Calculated properties

C10H10N4O8U in P-1 was studied in r²SCAN+SOC, where its r²SCAN energy gap with spin-orbit interaction equals 2.15 eV. Within r²SCAN+SOC, Bi2O2(SO3) in P1 is found to have a r²SCAN energy gap with spin-orbit interaction of 1.90 eV. Within r²SCAN+SOC, K2CaH3F in Immm is found to have a r²SCAN energy gap with spin-orbit interaction of 3.76 eV. Within r²SCAN+SOC, Cs3HSe2O8 in C2/m is found to have a r²SCAN energy gap with spin-orbit interaction of 4.83 eV. C23H32O6 in P1 was studied in r²SCAN+SOC, where its r²SCAN energy gap with spin-orbit interaction equals 3.53 eV. Within r²SCAN+SOC, thallium barium lanthanum oxide (TlBa2LaO5) in Cmc21 is found to have a r²SCAN energy gap with spin-orbit interaction of 1.30 eV. Within r²SCAN+SOC, rubidium thallium cadmium bromide (Rb2TlCd2Br7) in I4/mmm is found to have a r²SCAN energy gap with spin-orbit interaction of 2.15 eV. Within r²SCAN+SOC, C17H12ClNO5 in P-1 is found to have a r²SCAN energy gap with spin-orbit interaction of 2.92 eV. Within r²SCAN+SOC, La2P4O13 in C2221 is found to have a r²SCAN energy gap with spin-orbit interaction of 5.70 eV. strontium bismuth indium oxide (Sr2BiIn3O8) in R3m was studied in r²SCAN+SOC, where its r²SCAN energy gap with spin-orbit interaction equals 2.57 eV. radium strontium chloride (Ra2SrCl6) in Immm was studied in r²SCAN+SOC, where its r²SCAN energy gap with spin-orbit interaction equals 5.80 eV. Within r²SCAN+SOC, Sr3Se2S in P-3m1 is found to have a r²SCAN energy gap with spin-orbit interaction of 2.54 eV.